formula  case  method  remark  result
β-silicon nitride  P-Ge pair (P_Si–Ge_Si), spin state with total moment 1 μB for defect charge 0 and 0 μB for defect charge -1, metastable form of the defect at charge -1  r2SCAN + one-dimensional multiphonon theory with HSE06 coupling  one charge is never the lowest (negative U); from an extrapolated curve; other routes probably dominate; such values missed their lab check badly, and real capture can be far faster  hole-capture cross section of the -1 charge state at 300 K, direct multiphonon process 9.7e-20 cm²
aqueous conversion of [Ce(C2H6O2)(H2O)6]³⁺ (distorted square antiprismatic, doublet, ligand bound by 2 alcohol OH, protonated at coordinated alcohol O ×2) to [Ce(C2H6O2)(H2O)8]³⁺ (tricapped trigonal prismatic, doublet, ligand bound by 1 alcohol OH, protonated at alcohol O and coordinated alcohol O)  balanced by liquid water; ligand, in any protonation state: ethylene glycol  r2SCAN-D4/SMD//B3LYP-D4 with no outer waters  not checked against measurements; Ce's f orbital was held fixed, which can move it by several kJ/mol  standard Gibbs energy change at 25 °C -3.1 kJ mol⁻¹
bulk ZnO (P63mc) in which cerium occupies 2.78% of the zinc positions (impurity density 1.2×10²¹ cm⁻³)  periodic array of neutral dopants, at the undoped r2SCAN lattice, site symmetry m  r2SCAN meta-GGA  the same calculation in HSE06 missed its lab check; another form is close in energy, and other methods may prefer it  spin-orbit correction to the optical effective mass m*_opt in a rigid-band model of the pristine host at equal electron density 0.0 %
gaseous BCl(OtBu)  name: (tert-butoxo)chloroboron  G0W0@ωB97X-D3(BJ)//ωB97X-D3(BJ)  not checked against measurements  binding energy of occupied level 19 counted down from the HOMO, degenerate levels counted once 25.7 eV; binding energy of occupied level 20 counted down from the HOMO, degenerate levels counted once 32.1 eV
Co(CO)3(NO)* on Al/Co-terminated CoAl(110) precovered with 2.2 CH3CH(CH2)CH3/nm²  supercell area of 0.91 nm²  rev-vdW-DF2  this method missed its lab check on clean surfaces; an adsorbed state may be short-lived; it may split as it lands  adsorption energy (negative values indicate binding) -2.90 eV
amorphous Ga-Zn oxide (Ga:Zn = 1:5)  O atom (bonded to 1 Ga and 2 Zn; 3.51 Å from the defect) at an O vacancy (charge 0; the missing O was bonded to 2 Ga and 1 Zn; nearest metals Ga at 1.6 Å, Ga at 1.8 Å, Zn at 2.5 Å, Zn at 3.0 Å and Zn at 3.4 Å)  HSE06 on r2SCAN geometries  such values missed their lab check; a learned potential made the glass  ¹⁷O quadrupolar coupling constant C_Q 5.94 MHz
O monomer on Ag(110)  -  transition-state theory on r2SCAN+rVV10  this method missed its lab check on barriers; only a scale, as the barrier is under 3 kT  adatom hop rate per path along the easy diffusion direction at 400 °C 1.8e+11 s⁻¹
the product complex of the gas-phase ligand exchange Ni(Me-amd)2 + SiH2Cl2 → Ni(Me-amd)Cl + SiH2ClN(C(CH3)(NCH3))(CH3)  singlet; Me-amd: N,N'-dimethylacetamidinate  PW6B95-D3(BJ)//ωB97X-D3(BJ)  not checked against measurements; spin-contaminated  ΔH_298 with respect to the isolated reactants -96.3 kJ mol⁻¹
N substituting for O, with H added, near the a-SiO2/a-InGaZnO4 interface  6.5 Å from interface 1 on the amorphous InGaZnO4 side  r2SCAN meta-GGA  one site in one model; a metastable level in HSE06; the glass itself may hold the carrier; the passivant doesn't stay bonded at the defect; includes a wider rearrangement of the stack; an unsure charge correction; the same calculation in HSE06 missed its lab check  E(+4/+3) − E_V, with E_V of amorphous InGaZnO4 0.77 eV; E(+3/+2) − E_V, with E_V of amorphous InGaZnO4 1.44 eV; E(+2/+1) − E_V, with E_V of amorphous InGaZnO4 1.13 eV
calcium- and titanium-codoped wurtzite GaN, with 16.7% and 16.7% of cation sites occupied, respectively  biaxially strained (0%) (0001) film, single Ga32Ca8Ti8N48 SQS, coherent polarization reversal through the layered hexagonal phase  DFT (PBEsol)  the same calculation in r2SCAN+rVV10 missed its lab check; real films switch at far lower fields  ideal coercive field from the steepest point of the switching energy profile, forward 27.3 MV/cm; ideal coercive field from the steepest point of the switching energy profile, backward 26.6 MV/cm
oxygen interstitial close to the amorphous Al2O3/amorphous SiO2 interface  2.0 Å from interface 1 in a-Al2O3, coordinated by 1 Al and 1 O in the +1 charge state and by 3 Al in the -2 charge state  HSE06 hybrid DFT  one site in one model; includes a wider rearrangement of the stack; not converged with the cell's size; its depth differs with its charge; this method missed its lab check  E(0/-2) − E_V, with E_V of amorphous Al2O3 1.56 eV; energy from the 0/-2 transition level up to the amorphous Al2O3 CBM 3.88 eV; E(0/-2) − E_V, with E_V of amorphous SiO2 2.08 eV; energy from the 0/-2 transition level up to the amorphous SiO2 CBM 5.39 eV
TS of the protolysis GeCl4(g) + CH3CH(CH3)OH(g) → GeCl3OCH(CH3)2(g) + HCl(g)  via the spin-singlet route  ωB97X-D3(BJ)  -  length of the forming H–Cl bond 1.62 Å; Mayer's bond order for the nascent hydrogen-chlorine bond 0.45
the reaction HCHO* → HCO* + H* on Ru(0001) precovered with 2.5 acac per nm²  1.59 nm² cell, acac: acetylacetonate  optB88-vdW//rev-vdW-DF2  the same calculation in rev-vdW-DF2 missed its lab check on clean surfaces' barriers; an adsorbed state may be short-lived  E_a,rev (from separately adsorbed products) 1.04 eV
amorphous In-Ga-Zn-O (In:Ga:Zn = 2:1:1)  Ga atom (bonded to 4 O; 3.77 Å from the defect) at an O vacancy with one H 3.4 Å away (charge -1; as H on metal; the missing O was bonded to 3 In and 1 Zn; the metals nearest to the vacant site are Ga at 1.6 Å, In at 1.7 Å, In at 2.4 Å, Zn at 3.0 Å and In at 3.6 Å)  HSE06 on r2SCAN geometries  such values missed their lab check; a learned potential made the glass; metals trap two of the electrons, and in HSE06 such forms are almost never as stable as charge +1  ⁷¹Ga quadrupole coupling constant (C_Q) 19.7 MHz
amorphous In-Ga-Zn oxide (In:Ga:Zn = 3:1:1)  H atom (neighbours Zn at 1.76 Å (which has 3 O), In at 1.91 Å (5 O), In at 2.01 Å (5 O); nearest O at 2.49 and 2.57 Å) at an O vacancy with one H 3.6 Å away (charge -1; as H on metal; the missing O was bonded to 2 In and 1 Zn; the metals nearest to the vacant site are In at 1.6 Å, In at 2.1 Å, In at 2.2 Å, Zn at 2.6 Å and Zn at 3.1 Å)  HSE06 on r2SCAN geometries  such values missed their lab check, which had only other elements; a learned potential made the glass; it may ionize in a larger cell; metals trap two of the electrons, and in HSE06 such forms are almost never as stable as charge +1  quadrupolar coupling C_Q(²H) -0.050 MHz; η_Q 0.10
substitutional N on an O site near the amorphous HfO2/amorphous InGa3Zn2O8 interface  a-HfO2 side, 1.9 Å from interface 1, local coordination 3 Hf + 1 Zn  TASK  one site in one model; includes a wider rearrangement of the stack; not converged with the cell's size; the same calculation in HSE06 missed its lab check  disproportionation energy U_eff for 2 D^q → D^(q+1) + D^(q−1), q = +4 1.08 eV; disproportionation energy U_eff for 2 D^q → D^(q+1) + D^(q−1), q = +3 -0.01 eV; disproportionation energy U_eff for 2 D^q → D^(q+1) + D^(q−1), q = +2 -0.92 eV